Calculated properties

We ran transition-state theory on rev-vdW-DF2//r2SCAN+rVV10 on the etch step (*Si)2(*SiF)SiF + HF(g) → (*Si)(*SiF)SiF2 + *SiH (HF breaking the Si-Si back bond; biaxially strained by +2%) on (2×1)-reconstructed Si(100) surface with each dimer atom capped by a single F (supercell cross-section 1.23 nm²) (remark: r2SCAN+rVV10 missed its lab check on barriers) and found that its log10 of the rate of crossing the barrier in s⁻¹ (from the gas at 1 Torr, per free site, 25 °C) is -14.7, its log10 of the rate of crossing the barrier in s⁻¹ (from the gas at 1 Torr, per free site, 250 °C) is -7.1, its log10 of the rate of crossing the barrier in s⁻¹ (from the gas at 1 Torr, per free site, 600 °C) is -3.0, its log10 of the rate constant of crossing the barrier in s⁻¹ (from the adsorbed state, 25 °C) is -10.9, its log10 of the rate constant of crossing the barrier in s⁻¹ (from the adsorbed state, 250 °C) is -1.0 and its log10 of the rate constant of crossing the barrier in s⁻¹ (from the adsorbed state, 600 °C) is 4.2.
We ran transition-state theory on HSE06-D3(BJ)//r2SCAN+rVV10 with a ωB97M-V cluster correction on the etch step (*O)2Si(OH)2 + H2O(g) → (*O)Si(OH)3 + *OH (H2O breaking the Si-O back bond; once the site has reacted with 1 H2O) on amorphous SiO2 with a surface OH density of 4.1 nm⁻² (Si site with initial Si-O bond lengths of 1.61, 1.63, 1.63 and 1.63 Å, cleavage of the 1.63 Å bond, 1.45 nm² surface cell) (remark: r2SCAN+rVV10 missed its lab check on barriers; one patch of a glass that a learned potential made; one site of one small amorphous model; the surface is metastable, as it has a lower form) and found that its log10 of the rate of crossing the barrier in s⁻¹ (from the gas at 1 Torr, per free site, 250 °C) is -8.4, its log10 of the rate of crossing the barrier in s⁻¹ (from the gas at 1 Torr, per free site, 600 °C) is -4.4, its log10 of the rate constant of crossing the barrier in s⁻¹ (from the adsorbed state, 25 °C) is -16.1, its log10 of the rate constant of crossing the barrier in s⁻¹ (from the adsorbed state, 250 °C) is -4.1 and its log10 of the rate constant of crossing the barrier in s⁻¹ (from the adsorbed state, 600 °C) is 2.3.